monoclinic Mg4Zn2CdO7 (C2/m, monoclinic) by DFT-r2SCAN -> ΔEf -2.27 eV atom⁻¹
Ga2PN (P-4m2) by PET-MAD-S 1.6 (machine-learned potential) -> ΔE_mix vs. F-43m GaP and F-43m GaN 247.0 meV atom⁻¹